Computed values

Within r2SCAN, CaZnUO5 [Pmmn] is found to have a net magnetic moment of 0.00 μB/atom.
SnCrAuTe5 [Pm] was studied in r²SCAN+rVV10, where its net magnetic moment equals 0.00 μB/atom.
Within r²SCAN+rVV10, Ni3TiSb4 [P3m1] is found to have a net magnetic moment of 0.00 μB/atom.
Ga6Mn2P [Pmm2] was studied in r2SCAN, where its net magnetic moment equals 0.00 μB/atom.
Within r²SCAN+rVV10, BiGeS4 [P21/c] is found to have a net magnetic moment of 0.00 μB/atom.
Within r2SCAN, TiW4Ir3 [P-6m2] is found to have a net magnetic moment of 0.00 μB/atom.
Within r²SCAN+rVV10, ZnAuTi2Sb3 [P63mc] is found to have a net magnetic moment of 0.00 μB/atom.
Within r²SCAN+rVV10, KC12(PF6) [P-1] is found to have a net magnetic moment of 0.00 μB/atom.
Within r2SCAN, Hf5B2 [C2/c] is found to have a net magnetic moment of 0.00 μB/atom.
Within r2SCAN, Sc4MgSi2 [Pbcm] (remark: the magnetic order is undecided) is found to have a net magnetic moment of 0.00 μB/atom.
Ru2AuAgSe5 [R3m] was studied in r²SCAN+rVV10 (remark: the magnetic order is undecided), where its net magnetic moment equals 0.00 μB/atom.
Within r²SCAN+rVV10, SnFr4Te4 [P-43m] is found to have a net magnetic moment of 0.00 μB/atom.
Within r²SCAN+U, Ni3NbO6 [C2/c] (remark: the magnetic order is undecided) is found to have a net magnetic moment of 0.10 μB/atom.
Within r2SCAN, Ir4Mn3Ge [P-6m2] is found to have a net magnetic moment of 0.00 μB/atom.
Within r2SCAN, NbAlZnMgO6 [R3] is found to have a net magnetic moment of 0.00 μB/atom.
OsKO3 [R-3] was studied in r2SCAN, where its net magnetic moment equals 0.00 μB/atom.
Mo2SiO5 [P63/mmc] was studied in r2SCAN, where its net magnetic moment equals 0.00 μB/atom.
Nb2TiSrN5 [Immm] was studied in r2SCAN, where its net magnetic moment equals 0.00 μB/atom.
Within r2SCAN, ZrCa3O5 [P21/c] is found to have a net magnetic moment of 0.00 μB/atom.
Sr2GeO3 [P3] was studied in r2SCAN, where its net magnetic moment equals 0.00 μB/atom.
Ag2MgO2 [P-3m1] was studied in r2SCAN, where its net magnetic moment equals 0.00 μB/atom.
Within r2SCAN, CuZn3O3 [P3m1] is found to have a net magnetic moment of 0.00 μB/atom.
Within r²SCAN+rVV10, TaCN3 [Cmc21] is found to have a net magnetic moment of 0.00 μB/atom.
Ba2NiGe2P5 [P1] was studied in r2SCAN, where its net magnetic moment equals 0.00 μB/atom.